Within DFT (r2SCAN), orthorhombic Nb2MoAl in Ama2, no. 40 is found to have a calculated density of 7.721 g/cm³, a mean nearest-neighbor separation of 2.616 angstrom, a lattice parameter along the a axis of 5.104 angstrom, a lattice parameter b of 7.194 angstrom, a length of lattice vector c of 7.233 angstrom and an avg. distance from Nb to its 14 NNs of 2.966 angstrom.

Within BEEF-vdW, triclinic Ni4PdSn in P-1, no. 2 is found to have a computed Eg of 0.00 eV.